| Compound | Space group | Case | Method | Remark | Result | expt. |
|---|---|---|---|---|---|---|
| ScLuO₂I₂ | P4mm, #99 | - | PBE+D3(BJ) | - | lowest optical phonon at the zone centre (negative if imaginary) 37.02 cm⁻¹; mean electronic relative permittivity 5.485; long-wavelength refractive index (mean over directions) 2.342; birefringence (extraordinary less ordinary index) -0.264 | - |
| InAgPdFe | F4̄3m, #216 | - | GGA-PBEsol | - | lowest optical phonon at the zone centre (negative if imaginary) 113.9 cm⁻¹ | - |
| delta-HAlO₂ | Pmn2₁, #31 | - | WC | - | lowest optical phonon at the zone centre (negative if imaginary) 177.1 cm⁻¹ | - |
| AlGaIn₂Sb₄ | Cm, #8 | - | SevenNet-0 (machine-learned potential) | - | lowest optical phonon at the zone centre (negative if imaginary) 41.12 cm⁻¹ | - |
| cubic ZrCaO₃ | - | - | GGA-PBE | - | lowest optical phonon at the zone centre (negative if imaginary) -171.5 cm⁻¹; mean electronic relative permittivity 4.644; long-wavelength refractive index (mean over directions) 2.155; birefringence (extraordinary less ordinary index) 0.000 | ZrCaO3 (orthorhombic perovskite, Pnma): refractive index = 2.05 (at 589 nm, least principal value) |
| BaZrO2 | R3m | - | SevenNet-0 (machine-learned potential) | - | lowest optical phonon at the zone centre (negative if imaginary) 61.48 cm⁻¹ | - |
| NaLaAl2Ge2 | Pmm2 | - | PET-MAD-S 1.6 (machine-learned potential) | - | lowest optical phonon at the zone centre (negative if imaginary) 51.96 cm⁻¹ | - |
| HfCaSb₂S₂ | P4mm, #99 | - | PET-MAD-S 1.6 (machine-learned potential) | - | lowest optical phonon at the zone centre (negative if imaginary) -73.34 cm⁻¹ | - |
| WO₂ | P6₃/mmc, #194 | - | PBE+D3(BJ) | - | lowest optical phonon at the zone centre (negative if imaginary) 21.39 cm⁻¹ | - |
| In₄Se₃S | Pm3̄m, #221 | uniaxial strain ∥ [111]: +3%, transverse dimensions constant | r²SCAN | - | lowest optical phonon at the zone centre (negative if imaginary) -37.33 cm⁻¹ | - |
| CrVPt2Cd2 | R3m | - | PET-OMat-S (machine-learned potential) | not the ground state | lowest optical phonon at the zone centre (negative if imaginary) 42.96 cm⁻¹ | - |
| InAlN₂ | P4̄m2, #115 | at the lattice parameters of ScInN₂ | PET-OMat-S+D3(BJ) (machine-learned potential) | - | lowest optical phonon at the zone centre (negative if imaginary) 194.4 cm⁻¹ | - |
| zinc-blende InP | F-43m | +2.4% uniaxial strain along [001] | GGA-PBEsol | - | lowest optical phonon at the zone centre (negative if imaginary) 291.9 cm⁻¹ | - |
| W3Ni | Pm-3m | - | PET-OMat-S (machine-learned potential) | - | lowest optical phonon at the zone centre (negative if imaginary) 138.1 cm⁻¹ | - |
| wurtzite InN | P63mc | +1.5% uniaxial strain along [0001] | GGA-PBE | - | lowest optical phonon at the zone centre (negative if imaginary) 83.53 cm⁻¹ | - |
| Y₂MgS₄ | P6̄m2, #187 | at the lattice parameters of MgY₂Se₄ | PET-OMat-S (machine-learned potential) | - | lowest optical phonon at the zone centre (negative if imaginary) 57.26 cm⁻¹ | - |
| WC-type NbN | P6̄m2, #187 | -1% uniaxial deformation along [0001] | LDA | - | lowest optical phonon at the zone centre (negative if imaginary) 542.9 cm⁻¹ | - |
| FeMgF₄ | Cmmm, #65 | -2.25% uniaxial deformation along [001] | GGA-PBEsol | doubtful | lowest optical phonon at the zone centre (negative if imaginary) -33.65 cm⁻¹ | - |
| β-Ge₃N₄ | - | - | PET-MAD-S 1.6 (machine-learned potential) | - | lowest optical phonon at the zone centre (negative if imaginary) 105.9 cm⁻¹ | - |
| V₂Ga₃As₃ | R32, #155 | - | PET-OMat-S (machine-learned potential) | - | lowest optical phonon at the zone centre (negative if imaginary) 53.80 cm⁻¹ | - |
| La2BiScO6 | P4/mmm | - | PET-OMat-S (machine-learned potential) | - | lowest optical phonon at the zone centre (negative if imaginary) -226.5 cm⁻¹ | - |
| NiAs-type BiNi | - | +2% uniaxial deformation along [0001] | PET-OMAD-S (machine-learned potential) | - | lowest optical phonon at the zone centre (negative if imaginary) 95.12 cm⁻¹ | - |
| glaserite-type Cr₂NaK₃O₈ | - | -1% uniaxial deformation along [0001] | GGA-PBE | - | lowest optical phonon at the zone centre (negative if imaginary) 30.38 cm⁻¹; mean electronic relative permittivity 2.733; long-wavelength refractive index (mean over directions) 1.653; birefringence (extraordinary less ordinary index) 0.014 | unstrained Cr2NaK3O8 (hexagonal, P-3m1): refractive index = 1.7361 (at 589 nm, along c) |
| GaTlPAs | Pmm2, #25 | - | GGA-PBEsol | - | lowest optical phonon at the zone centre (negative if imaginary) 48.78 cm⁻¹ | - |